Simulation summary

With ωB97M-V//ωB97X-D3(BJ), we obtain for gaseous C6H2F3 (SMILES Fc1[c]cc(F)c(F)c1) (remark: not checked against measurements) an adiabatic electron affinity of 2.25 eV.
Calculations on gaseous SiF3(OEt) (name: ethoxytrifluorosilane) with r2SCAN-D4//ωB97X-D3(BJ) (remark: not checked against measurements; the ion is at best metastable; a dipole-bound anion wouldn't show in this basis) yield an adiabatic electron affinity of -0.57 eV.
With B2GP-PLYP-D3(BJ)//ωB97X-D3(BJ), we obtain for gaseous MnBr(CO) (name: bromo(carbonyl)manganese) (remark: not checked against measurements; spin-contaminated; the ion may have a lower form) an adiabatic electron affinity of 1.11 eV and an anion vertical detachment energy of 1.39 eV.
Calculations on gaseous CF2Cl2 (name: dichlorodifluoromethane) with ωB97M-V//ωB97X-D3(BJ) (remark: not checked against measurements) yield an adiabatic electron affinity (the anion is much stretched) of 0.62 eV and an anion vertical detachment energy (the anion is much stretched) of 3.05 eV.
With B2GP-PLYP-D3(BJ)//ωB97X-D3(BJ), we obtain for gaseous CF3SO3H (name: trifluoromethanesulfonic acid) (remark: not checked against measurements) an adiabatic electron affinity (the anion is in loosely held pieces) of 1.86 eV and an anion vertical detachment energy (the anion is in loosely held pieces) of 5.24 eV.
Calculations on gaseous TeO2 (name: tellurium dioxide) with PBE0-D3(BJ)//ωB97X-D3(BJ) (remark: this method's mean absolute error is over its lab check's limit) yield an adiabatic electron affinity of 2.32 eV.
With ωB97M-V//ωB97X-D3(BJ), we obtain for gaseous Mo(tBu)Cl5 (name: (tert-butyl)pentachloromolybdenum) (remark: not checked against measurements; far from the other functionals; spin-contaminated; lacks the spin-orbit correction; the neutral has a lower form) an adiabatic electron affinity (the anion is rearranged) of 4.60 eV.
Calculations on gaseous AsH2(CF3) (name: (trifluoromethyl)arsine) with CCSD(T)//ωB97X-D3(BJ) (remark: not checked against measurements; the ion is at best metastable) yield an adiabatic electron affinity of -0.29 eV and an anion vertical detachment energy of 1.20 eV.